DFT results

Crystal & System & Functional & Shortest bond from adsorbate Rh to surface Rh [Å] & d_min(Cl–Rh), adsorbate Cl to surface Rh [Å] & d(Rh–Cl) in the adsorbate [Å] & max. Rh-P bond length (adsorbate) [Å] & max. F-P bond length (adsorbate) [Å] \\
\hline
RhCl(PF3)2 on the (111) surface of rhodium precovered with 6.4 chlorine atoms per nm² & cell cross-section 1.57 nm^2 & rev-vdW-DF2 & 2.58 & 2.34 & 2.46 & 2.21 & 1.58 \\